Calculated properties

| Formula | Space group | Case | Theory | Remark | Defect formation energy [eV] |
|---|---|---|---|---|---|
| Ge₁₁Sn₅ | Pmm2, #25 | neutral missing tin atom (v_Sn) (site 1 of 3), 32-site supercell, μ_Sn at the Sn-rich limit | r2SCAN | doubtful: it includes the strain energy of another functional's geometry | 2.76 |
| β-NNb₂ | - | neutral missing nitrogen atom (v_N) (site 1 of 2), 27-site supercell, μ_N at the N-rich limit | LDA | doubtful: it includes the strain energy of another functional's geometry | 4.75 |
| InGaN2 | R3m | neutral In-on-Ga antisite, 28-atom cell, from the pure elements | revPBE | doubtful: it includes the strain energy of another functional's geometry | 1.24 |
| AsIn₂P | I4̄2d, #122 | neutral antisite phosphorus on the arsenic sublattice (P_As), 32-atom supercell, elemental reference states | PET-MAD-S 1.6 (machine-learned potential) | - | 0.04 |
| NbSe₃TeW | P3m1, #156 | neutral missing niobium atom (v_Nb), 24-atom supercell, elemental reference states | rev-vdW-DF2 | - | 4.24 |
| SSb₂Te₂ | P1, #1 | neutral antisite antimony on the sulfur sublattice (Sb_S) (site 1 of 3), 30-atom supercell, elemental reference states | r2SCAN+D3(BJ) | doubtful: it includes the strain energy of another functional's geometry | 0.63 |
| Mo₂S₃Se | P3m1, #156 | neutral antisite sulfur on the molybdenum sublattice (S_Mo) (next to 6 S), 24-atom supercell, elemental reference states | PBE+D3(BJ) | - | 6.18 |
| chalcopyrite ZnGeAs2 | I-42d | neutral Zn vacancy, 32-atom cell, from the pure elements | PBEsol | doubtful: it includes the strain energy of another functional's geometry | 2.26 |
| CaRh2 | Fd-3m | neutral Rh-on-Ca antisite, 24-atom cell, Ca-rich | PBE | - | 3.18 |
| B₄TaZr | P6/mmm, #191 | neutral oxygen at an interstitial site (Oᵢ), 24-atom supercell, elemental reference states | r2SCAN | doubtful: it includes the strain energy of another functional's geometry | 2.02 |
| Al₂Ga₉InN₁₂ | Cm, #8 | neutral missing nitrogen atom (v_N) (site 1 of 8), 24-atom supercell, elemental reference states | PBEsol | - | 3.72 |
| willemite-II Si3N4 | I-43d | neutral H interstitial, 28-atom cell, Si-rich | PET-OMat-S (machine-learned potential) | - | 1.01 |
| Au2PbP2 | Cmcm | neutral Au vacancy (2-fold site), 30-atom cell, from the pure elements | LDA | doubtful: it includes the strain energy of another functional's geometry | 1.14 |
| FeB-type LaSi | Pnma | neutral Si vacancy, 32-atom cell, Si-rich | LDA | doubtful: it includes the strain energy of another functional's geometry | 2.39 |
| Y3AlN4 | P-43m | neutral F interstitial, 32-atom cell, from the pure elements | PBEsol | - | -4.20 |
| Mo₂SSe₇Ta₂ | P3m1, #156 | neutral missing tantalum atom (v_Ta) (next to 3 S and 3 Se), 36-atom supercell, elemental reference states | r2SCAN | doubtful: it includes the strain energy of another functional's geometry | 4.11 |
| InAl3N4 | Pm | neutral N vacancy (site 3 of 4), 32-atom cell, from the pure elements | PET-OMat-S (machine-learned potential) | - | 3.23 |
| Al₂InSb₃ | P1, #1 | neutral antisite aluminum on the indium sublattice (Al_In) (site 2 of 2), 24-atom supercell, elemental reference states | LDA | doubtful: it includes the strain energy of another functional's geometry | -0.01 |
| IrRu | P4/mmm, #123 | neutral antisite iridium on the ruthenium sublattice (Ir_Ru), 32-site supercell, μ_Ir at the Ir-rich limit | MACE-MPA-0 (machine-learned potential) | - | -0.10 |
| In₄SSe₃ | P3m1, #156 | neutral missing selenium atom (v_Se) (site 1 of 3), 32-atom supercell, elemental reference states | LDA | doubtful: it includes the strain energy of another functional's geometry | 2.44 |
| Mo₂SSe₂Te | P3m1, #156 | neutral missing sulfur atom (v_S), 24-atom supercell, elemental reference states | PET-MAD-S 1.6+D3(BJ) (machine-learned potential) | - | 3.72 |
| Al₃GaTi₄ | Cmmm, #65 | neutral missing aluminum atom (v_Al) (next to 3 Al, 1 Ga and 8 Ti), 32-atom supercell, elemental reference states | PBEsol | - | 2.76 |